Nb4Ru5Co in C2/m, (100) slab, thickness t = 13.3 Å by HSE06 (remark: doubtful: it includes the strain energy of another functional's geometry) => surface formation energy 3.02 J m-2
Y3AgAl3Ge2 in P-62m, (10-10) surface, 6.0 Å film by PBEsol => surface formation energy 1.26 J m-2
Mg2NiAg in Fm-3m, (110) slab, thickness t = 4.5 Å by r2SCAN => surface formation energy 1.02 J m-2
RbK2P in Fm-3m, (110) slab, thickness t = 8.4 Å by LDA (remark: doubtful: it includes the strain energy of another functional's geometry) => surface formation energy 0.37 J m-2
Hf3Mn2Ir in P4/mmm, (110) slab, thickness t = 8.9 Å by PBEsol => surface formation energy 2.32 J m-2
Rb2HgGeSe4 in I-42m, (001) surface, 6.9 Å film by r²SCAN+D3(BJ)+SOC (remark: doubtful: it includes the strain energy of another functional's geometry) => surface formation energy 0.69 J m-2
Sr2AgO2Br in R-3m, (11-20) surface, 8.0 Å film by optB86b-vdW (remark: doubtful: it includes the strain energy of another functional's geometry) => surface formation energy 0.76 J m-2
Mn2Fe3Ni2 in C2/m, (100) slab, thickness t = 9.9 Å by MEAM (force field) (remark: not the ground state) => surface formation energy 1.94 J m-2